Relaxed structures from a DFT study of Ti substituting for Ru at the Σ9 (221)[1-10] symmetric tilt grain boundary in CsCl-type RuAl

They can include metastable forms and reference structures, such as a clean host or a free molecule. Learned potentials proposed many of the starting structures, and made any amorphous part.

A bicrystal and its third vector (Al72Ru71Ti), relaxed in r2SCAN:
144
Lattice="6.328 6.328 0.0044 -6.328 6.328 0.0044 0 0.0169 24.4547" pbc="T T T"
Al 0 2.813 0.048
Ru -4.208 7.876 1.274
Ru 0 7.873 1.257
Ru 4.209 7.876 1.269
Al -2.106 6.266 1.665
Al 2.106 6.266 1.669
Al 0 12.601 1.661
Ru -4.216 4.905 2.184
Ru 0 4.906 2.176
Ru 4.217 4.905 2.189
Al -2.103 3.622 2.65
Al 0 9.949 2.635
Al 2.103 3.622 2.654
Ru 0 2.109 2.939
Ru -2.116 8.446 2.941
Ru 2.117 8.446 2.937
Al -4.219 7.009 3.694
Al 0 7.012 3.668
Al 4.22 7.009 3.689
Ru 0 11.963 4.147
Ru -2.107 5.636 4.158
Ru 2.107 5.636 4.163
Al 0 4.174 4.628
Al -2.112 10.524 4.658
Al 2.112 10.524 4.654
Ru -2.108 2.818 5.09
Ru 2.108 2.818 5.095
Ru 0 9.147 5.073
Al 0 1.433 5.572
Al -2.111 7.773 5.559
Al 2.112 7.773 5.555
Ru -4.221 6.326 6.113
Ru 0 6.302 6.078
Ru 4.222 6.326 6.109
Al 0 11.215 6.608
Al -2.113 4.888 6.66
Al 2.113 4.888 6.665
Ru 0 3.516 7.118
Ru -2.096 9.844 7.166
Ru 2.096 9.844 7.162
Al 0 8.407 7.479
Al -2.094 2.126 7.572
Al 2.094 2.126 7.576
Ru 0 0.627 8.091
Ru -2.093 7.044 8.058
Ru 2.093 7.044 8.053
Al -4.142 5.666 8.524
Al 0 5.681 8.521
Al 4.142 5.666 8.529
Ru -2.066 4.235 9.275
Ru 2.066 4.235 9.28
Al 0 2.699 9.544
Al -2.279 9.003 9.593
Al 2.28 9.003 9.589
Ti 0 10.394 9.61
Ru 4.258 7.711 10.046
Ru 0 7.927 9.988
Ru -4.257 7.711 10.05
Al -2.106 6.402 10.542
Al 2.107 6.403 10.538
Al 0 0.136 10.672
Ru -4.311 4.776 10.919
Ru 4.31 4.776 10.924
Ru 0.001 4.776 10.953
Ru 0 2.158 12.241
Al -2.121 3.52 12.209
Al 2.121 3.52 12.219
Al 0 6.951 12.182
Ru -2.097 8.464 12.214
Ru 2.098 8.464 12.21
Al -4.207 6.958 12.254
Al 4.207 6.958 12.25
Al 0 9.885 12.601
Ru -4.185 4.832 13.497
Ru -0.001 4.809 13.493
Ru 4.186 4.832 13.501
Al 0 0.075 13.911
Al -2.099 6.425 13.91
Al 2.099 6.425 13.905
Ru -4.21 7.791 14.434
Ru 0 7.775 14.395
Ru 4.211 7.791 14.43
Al 0 2.732 14.886
Al -2.093 9.084 14.888
Al 2.093 9.084 14.883
Ru -2.096 4.245 15.174
Ru 2.097 4.245 15.179
Ru 0 10.588 15.254
Al -4.215 5.68 15.911
Al 0 5.685 15.914
Al 4.216 5.681 15.916
Ru 0 0.73 16.407
Ru -2.107 7.061 16.405
Ru 2.108 7.061 16.401
Al -2.111 2.174 16.879
Al 2.111 2.174 16.883
Al 0 8.5 16.871
Ru 0 3.549 17.329
Ru -2.11 9.875 17.339
Ru 2.111 9.875 17.334
Al -2.109 4.919 17.786
Al 2.11 4.919 17.791
Al 0 11.25 17.814
Ru -4.215 6.367 18.349
Ru 0 6.367 18.345
Ru 4.216 6.367 18.345
Al 0 1.483 18.901
Al -2.109 7.813 18.903
Al 2.109 7.813 18.899
Ru -2.108 2.855 19.359
Ru 2.108 2.854 19.363
Ru 0 9.178 19.363
Al 0 4.231 19.804
Al -2.108 10.557 19.815
Al 2.109 10.557 19.81
Ru -2.11 5.672 20.282
Ru 2.111 5.672 20.287
Ru 0 12.002 20.296
Al -4.218 7.047 20.777
Al 0 7.045 20.771
Al 4.218 7.047 20.773
Ru 0 2.153 21.523
Ru -2.109 8.479 21.519
Ru 2.109 8.479 21.515
Al -2.112 3.66 21.8
Al 2.112 3.66 21.804
Al 0 9.985 21.803
Ru -4.219 4.943 22.261
Ru 0 4.943 22.254
Ru 4.22 4.943 22.266
Al -2.111 6.305 22.779
Al 2.111 6.305 22.784
Al 0 12.63 22.792
Ru -4.225 7.913 23.195
Ru 0 7.908 23.187
Ru 4.225 7.913 23.191
Ru -2.109 4.226 24.448
Al 0 5.735 24.443
Al -2.107 9.163 24.447
Al 2.107 9.163 24.443
Ru 2.109 4.226 24.452
Al -4.215 5.74 24.451
Al 4.215 5.74 24.455
Ru 0 10.56 24.451
